crystal & case & method & remark & result \\
\hline
ferroelectric orthorhombic hafnia & complex formed by N substituting for O and Zr substituting for Hf, charge 0, spin 1/2, on the O site with 3 Hf at a mean 2.10 Å, about C1 symmetry, nucleus: Hf with 6 O at 2.04 to 2.26 Å and 1 N at 2.18 Å, 2.18 Å from the atom with the most spin & r²SCAN on HSE06 geometries & the electron may be partly the host's own; the isotropic part lacks core polarization & isotropic ¹⁷⁷Hf hyperfine coupling a -23.0 MHz; axial ¹⁷⁷Hf hyperfine coupling b (A∥ = a + 2b) -0.48 MHz \\
rutile germania & complex formed by Ga substituting for Ge and Sb substituting for Ge, charge 0, atom: O with 1 Ge at 1.87 Å, 1 Sb at 1.93 Å and 1 Ga at 1.96 Å, 1.9 Å from the defect & r2SCAN & - & Bader charge of O (ground state) -1.29 e; change in the Bader charge of O (from the perfect crystal) 0.00 e \\
the aqueous oxidation of the Ge-Si bond of GeH(SiH3)(OH)-SiH3 (a cluster model of SiGe) by H2O2 with NH3 & 3 further explicit waters, etchant at 1 mol/L, its parts already together, multistep oxidation & ωB97M-V/SMD//B3LYP-D4 & this method missed its lab check & Gibbs energy of the reactant complex relative to the separated reactants (25 °C) 22.4 kJ/mol; Gibbs energy of the first transition state relative to the separated reactants (Si-O forms and H transfer, 25 °C) 54.3 kJ/mol; Gibbs energy of the intermediate relative to the separated reactants (with the bond whole, 25 °C) 40.9 kJ/mol; Gibbs energy of the second transition state relative to the separated reactants (Ge-O forms, Ge-Si breaks, O-O breaks and 2 H transfers, 25 °C) 65.8 kJ/mol; Gibbs energy of the product complex relative to the separated reactants (25 °C) -418.9 kJ/mol \\
gallium vacancy near the heterointerface of pseudomorphic Al0.25Ga0.75N grown on GaN(0001) & 6.1 Å into the Al0.25Ga0.75N from interface 2, the N face, (000-1), of GaN against Al0.25Ga0.75N, at a site bonded to 4 N, Fermi level at the VBM of GaN, against α-Ga & HSE06 & one site in one model; the defect moves or rebonds away from this site; includes a wider rearrangement of the stack; not converged with the cell's size; a hybrid's energy for a metal is a doubtful reference; not checked against measurements & formation energy (charge +4) 5.75 eV; formation energy (charge +3) 5.72 eV \\
SiH3SiHSiH3 on the Si-terminated CoSi2(111) surface with a precoverage of 4.0 Cp per nm² & simulation cell of 1.49 nm² in the surface plane & rev-vdW-DF2 & this method missed its lab check on clean surfaces; a bond is so stretched that an adsorbate may be little more than its pieces; the layer rearranges into a higher form than its reference, and a lower one may exist; an adsorbed state may be short-lived; the layer has a lower arrangement that the search missed; the clean surface was searched harder than the layer; the clean surface's cell may differ in width & change in adsorption energy from the clean surface (positive if weaker) 1.55 eV \\
wurtzite gallium nitride & complex formed by Fe substituting for Ga and Si substituting for Ga, charge +1, spin 5/2, about C1 symmetry, nucleus: Fe with 4 N at 1.95 to 2.03 Å, part of the defect and with the most spin & HSE06 & transition-metal guests' couplings missed their lab check; the orbital term is left out, and may be large & principal ⁵⁷Fe hyperfine value (smallest in size) -15.0 MHz; principal ⁵⁷Fe hyperfine value (middle in size) -15.1 MHz; principal ⁵⁷Fe hyperfine value (largest in size) -15.4 MHz; core-polarization part of the isotropic ⁵⁷Fe hyperfine coupling -27.4 MHz \\
O vacancy with added 2 H near the interface of amorphous Al2O3 on ZnO(11-20) & in the amorphous Al2O3, 0.5 Å away from interface 1 & r2SCAN & one site in one model; one charge is only metastable; the glass itself may hold the carrier; the passivant doesn't stay bonded at the defect; the same calculation in HSE06 missed its lab check & transition level above valence band of ZnO (+4/+2) 0.11 eV \\
clean wz-ZnO(10-10) surface & surface Zn atom (bonded to H and 3 O; 0.1 Å above the adsorbate-free surface's top heavy atom) beside reacted Si2H6 (split into H4Si2 (on O and Zn) and 2 × H (on Zn)), adsorbed at a surface density of 0.75 × 10¹⁴ per cm² & r²SCAN ΔSCF on r²SCAN+rVV10 geometries & its lab check passed, but had no case like this; its calibration, in a metal, may not carry over; other products may be lower & core-level Zn 2p3/2 binding energy (from the vacuum level of the adsorbate-free surface, calibrated to one measured line) 1026.96 eV \\
amorphous As2Se3 & reaction Se-Se + HCl → Se-Cl + H-Se of one molecule with one Se-Se bond, mean over 2 typical bonds & r²SCAN on r²SCAN+rVV10 geometries & barely checked against measurements; a learned potential made the glass; probably about 0.2 eV too low, to judge by coupled cluster on molecules; many such bonds gave no path; at some sites a higher saddle may lie on the way & transition-state energy (relative to the free gas and the empty glass) 1.51 eV; activation barrier (from the molecule's lowest state beside the bond) 1.46 eV \\
dangling bond of N3≡Ga• type near the SiO2 interface with both polar faces of Al0.25Ga0.75N & 0.6 Å into the Al0.25Ga0.75N from interface 1, the metal face, (0001), of Al0.25Ga0.75N against SiO2, total charge 0, reaction: among the atoms of Ga• + H2O, a step that breaks Ga-O and O-H and forms Al-O, Ga-H, Ga-O and Ga-O & HSE06 & one path at one site in one model; a more direct path may be much lower; an end point may not be fully relaxed; may include a change elsewhere in the stack; more than one step, with one saddle converged; the reactants have a lower arrangement; not checked against measurements & forward barrier 1.83 eV \\
H2O2/F⁻ oxidation of the Si-Si bond in the silicon cluster model SiH(SiH3)F-SiH3, in water & 3 extra explicit H2O, preassociated etchant at 1 mol/L, multistep oxidation & LC-ωPBE-D3(BJ)/SMD//B3LYP-D4 & this method missed its lab check; the change with temperature is unreliable & log10 of the Eyring rate per bond in s⁻¹ (80 °C, 1 mol/L of preassociated etchant) 1.5 \\
a Ge vacancy near the interface of GeO2 on Ge(001) & 0.1 Å into the amorphous GeO2 from interface 2, at a site bonded to 1 Ge + 3 O & TASK & one site in one model; one charge is only metastable; includes a wider rearrangement of the stack; the carrier is trapped on other atoms nearby; not converged with the cell's size; the same calculation in HSE06 missed its lab check & transition level above valence band of Ge (+2/+1) -0.64 eV; transition level above valence band of Ge (+1/0) -1.60 eV \\